Computed values

* PtPdZr in Cmcm: r²SCAN calculated band-gap energy (incl. SOC) 0.00 eV
* Ru2PuYb in R-3m: r²SCAN volume-normalised absorption cross-section of a small spherical particle in water over 400–700 nm 12 μm²/μm³, volume-normalised absorption cross-section of a small spherical particle in water over 700–1350 nm 4.9 μm²/μm³
* Ni4La2GeP3 in P-4m2: r²SCAN volume-normalised absorption cross-section of a small spherical particle in water over 400–700 nm 16 μm²/μm³, volume-normalised absorption cross-section of a small spherical particle in water over 700–1350 nm 8.1 μm²/μm³
* Ga5Mg6 in C2/m: r²SCAN plasma frequency 5.87 eV, RMS Fermi velocity 8.76 ×10⁵ m/s, ρ0λ product 13.8 ×10⁻¹⁶ Ω m², ħω_p,min 5.22 eV, highest plasma frequency ωp in any direction 6.72 eV, resistivity scaling figure of merit ρλ for the best axis 11.4 ×10⁻¹⁶ Ω m²
* Ag2SrBS4 in I-42m: r²SCAN PDOS(EF) of silver 4d orbitals per eV per atom of Ag 0.35, PDOS(EF) of strontium 4d orbitals per eV per atom of Sr 0.061, PDOS(EF) of boron 2p orbitals per eV per atom of B 0.039, PDOS(EF) of sulfur 3p orbitals per eV per atom of S 0.52
* Nb2GeSiSb2 in P-4m2: r²SCAN interband ε2 at 0.5 eV 11, interband ε2 at 0.75 eV 14, interband ε2 at 1 eV 17, interband ε2 at 1.25 eV 12, interband ε2 at 1.5 eV 12, interband ε2 at 2 eV 16
* SnAg4Te5 in I4/m: r2SCAN+rVV10 volume-normalised absorption cross-section of a small spherical particle in water over 400–700 nm 21 μm²/μm³, volume-normalised absorption cross-section of a small spherical particle in water over 700–1350 nm 8.0 μm²/μm³
* CsCdFe2Cl8 in P-1: r2SCAN+U+rVV10 effective mass of electrons along the crystallographic a axis 9.7 m0
* GaFe14Si in P4/mmm: r²SCAN 3p orbital population per Si atom (occupied states) 3.3, Si 3p-band center vs. EF (occupied states) -4.64 eV
* Zn2NiMg8 in C2/m: r²SCAN bulk modulus K 50 GPa
* Sc8CP3S4 in R-3m: r²SCAN reflectance at 450 nm 34 %, reflectance at 550 nm 31 %, reflectance at 633 nm 28 %, reflectance at 650 nm 27 %
* Rh4Mg3B2 in P2/m: r²SCAN interband ε2 at 3 eV 9.8, interband ε2 at 5 eV 6.4